First-principles data

Calculations on a neutral Pt-on-Se antisite (site 8 of 8) in Pt5S2Se8 (P1) (30-atom cell) with rev-vdW-DF2 yield a density of states within about 0.4 eV of the Fermi level of 0.191 states/eV per atom.

Calculations on a monoclinic aluminum tantalate(001) slab (C2/m, no. 12) (6.2 Å film) with PBE0@PBE yield a calculated smallest direct gap of 6.990 eV.

Calculations on S incorporated on the Te sublattice (site 2 of 3) in trigonal WMoSeTe3 (P-3m1, no. 164) (1 in 18) with optB88-vdW yield a calculated widest gap near the Fermi level of 0.304 eV and a calculated gap between filled and empty levels of 0.304 eV.

With MACE-MPA-0 (machine-learned potential), we obtain for Ga2AlBi3 (I-4m2) an energy of formation of 0.03 eV per atom.

Calculations on a 2D form of 2H-tantalum disulfide (P63/mmc, no. 194) (1 layer) with DFT (LDA) yield a density of states within about 0.2 eV of the Fermi level of 0.757 states/eV per atom.

With DFT-PBE, we obtain for an orthorhombic HfMoSi(001) slab (Pnma, no. 62) (8.2 Å film) a density of states within about 0.2 eV of the Fermi level of 0.639 states/eV per atom.

Calculations on a rhombohedral Cd2PCl(11-20) slab (R3m, no. 160) (8.6 Å film) with DFT-r2SCAN yield a surface energy of 0.24 J/m².

With DFT-PBE, we obtain for a tetragonal ordered Zr0.5Ti0.5O2(100) slab (I-4m2, no. 119) (3.9 Å film) an ionization potential of 7.11 eV.

Calculations on an orthorhombic IrNiGe2(100) slab (Pmn21, no. 31) (3.6 Å film) with DFT-PBE yield a work function of 4.65 eV.

With r2SCAN+SOC, we obtain for a hexagonal barium disilicide(11-20) slab (P6/mmm, no. 191) (16.4 Å film) a work function of 3.05 eV.

Calculations on P substituting for O (next to 1 Fe and 3 La) in La3FeO6 (R3) (1 in 18) with DFT-PBEsol yield a mean distance from the doped site to its 4 nearest neighbours of 2.776 Å and a change in volume per atom of 6.415 %.

With DFT-PBEsol, we obtain for a hexagonal lutetium(0001) slab (P63/mmc, no. 194) (10.9 Å film) a density of states within about 0.2 eV of the Fermi level of 2.326 states/eV per atom.